At the harmonic transition-state theory on RPBE//rev-vdW-DF2 level, the reaction Hf(NH3)Cp2* → Hf(NH3)(Cp)* + (Cp)* on Hf/N-terminated HfN(100) (remark: the barrier may be far too high, as the path may not begin at the reactant's lowest pose) shows a log₁₀ of the forward rate constant kf (s⁻¹) at 200 °C of 11.0, a log₁₀ of the forward rate constant kf (s⁻¹) at 300 °C of 11.7, a log₁₀ of the forward rate constant kf (s⁻¹) at 400 °C of 12.2 and a common logarithm of the rate constant of the back reaction in s⁻¹ per site, at 300 °C and unit coverages of 6.3.
At the PBE0-D3(BJ)//ωB97X-D3(BJ) level, the gas-phase insertion GeCl4 + GeH2 → GeH2ClGeCl3 shows an enthalpy change of the reaction at 298 K of -213.3 kJ mol⁻¹.
According to r2SCAN ΔSCF on r2SCAN+rVV10 geometries, a C atom (in C4H10AlO; bonded to 3 H and Al) of the adsorbed product of the step Si-H* + AlMe2(OiPr) → Si-AlMe(OiPr)* + CH4 on Si0.5Ge0.5(100)-(2×1) with the dangling bond of every dimer atom saturated by one H (adsorbed at a surface density of 0.82 × 10¹⁴ per cm²) (remark: its lab check passed, but had no case like this; one random arrangement of the alloy; the product may have lower forms) has a C 1s binding energy (referenced to the vacuum level of the adsorbate-free surface, calibrated to one measured line) of 288.31 eV.
According to r2SCAN on HSE06 geometries, Co on Zr's site in monoclinic ZrO2 [P21/c] (charge +1, spin 2, about C1 symmetry, nucleus: Co with 6 O at 1.73 to 2.19 Å, part of the defect and with the most spin) (remark: a lower, rearranged state exists; the ground state is unsure) has a net unpaired spin inside the atomic Voronoi polyhedron of 2.383 electrons.
At the rev-vdW-DF2 with spin-orbit coupling level, a CdI2-structured ZnCl2 homobilayer in antiparallel AbC AcB stacking (site letters run upward through the stack, cations lowercase and anions uppercase) (remark: not checked against measurements) shows a change in average atomic-site electrostatic potential from the bottom layer to the top layer of 1.9 mV.
According to ωB97X-D3(BJ), the reactant complex of the gas-phase insertion Ni(tmeda)Cl2 + SiF2 → Ni(SiClF2)(tmeda)Cl (triplet; tmeda: tetramethylethylenediamine) has a Ni-Cl bond length (bond that breaks during the reaction) of 2.25 Å, a Mayer bond order of the Ni–Cl bond broken in the reaction of 0.72, a separation of the nickel and silicon atoms between which the reaction forms a bond of 2.29 Å, a Ni-Si MBO (bond formed on reaction) of 0.86, a separation of the silicon and chlorine atoms between which the reaction forms a bond of 3.55 Å and a Si-Cl MBO (bond formed on reaction) of 0.02.
At the r2SCAN with semicore states level, an In atom (bonded to 5 O at 2.09 to 2.16 Å) in amorphous In-Ga-Zn oxide (In:Ga:Zn = 1:4:1) (defect-free, quenched sample 8) (remark: such values missed their lab check, which had only other elements; a learned potential made the glass) shows a ¹¹⁵In C_Q of 135 MHz.
At the r2SCAN level, an O atom (bonded to 1 In and 2 Ga; 3.22 Å from the defect) at interstitial H (charge -1; as H on metal; nearest metals In at 1.8 Å, Ga at 2.9 Å, Ga at 3.0 Å, Ga at 3.2 Å and Ga at 3.3 Å) in indium gallium oxide (amorphous, 1 In per 1 Ga) (remark: not checked against measurements; a learned potential made the glass; usually not the lowest form at this charge; without the cell's charged background, about 0.2 eV higher per unit of positive charge; with the core hole its sign may differ) shows an O 1s binding energy shift in the initial-state approximation, relative to the O mean in the pristine film of -0.44 eV and an initial-state O 1s core-level binding energy shift relative to the same atom in the defect-free structure of -0.01 eV.
At the r2SCAN+rVV10//rev-vdW-DF2 level, the reaction MoOCl4* → MoCl4* + O* on Si-terminated Mo3Si(110) precovered with 14.8 H per nm² (1.35 nm² cell) (remark: the same calculation in rev-vdW-DF2 missed its lab check on clean surfaces' barriers; the saddle has no imaginary mode on a rigid slab; the layer rearranges into a higher form than its reference, and a lower one may exist; the saddle is mainly another motion than the bond's breaking) shows a TS energy shift, covered minus clean surface, gas-referenced of 0.47 eV.
At the r2SCAN with semicore states level, an O atom (bonded to 3 Ga at 1.87 to 1.93 Å) in gallium zinc oxide (amorphous, 5 Ga per 1 Zn) (pristine structure from quench run 3) (remark: such values missed their lab check; a learned potential made the glass) shows a C_Q (e²qQ/h) of ¹⁷O of 5.61 MHz.
At the PBEsol level, the band of the antisymmetric Ti-N stretch of N bonded to two C and Ti (mixed with the rock of CH3 bonded to N; one mode per cell) at the reacting site after the step Ti(NMe2)4 → Ti(NMe2)3* + NMe2* on Ru(0001), with a quarter layer of O in hcp hollows (2×2) (lateral cell size 1.0 nm²) (remark: not checked against measurements; the product may have lower forms) shows an IR intensity per cell with the field normal to the surface of 6.6 km/mol.
At the ωB97X-D3(BJ) level, the pre-reaction complex of the gas-phase protolysis TaCl5 + PH3 → Ta(PH2)Cl4 + HCl (total electron spin 0) shows a S − S(separated reactants) at 298 K and 1 bar of -145.3 J/(mol K) and a q_Hirshfeld (first reactant fragment) of -0.26 e.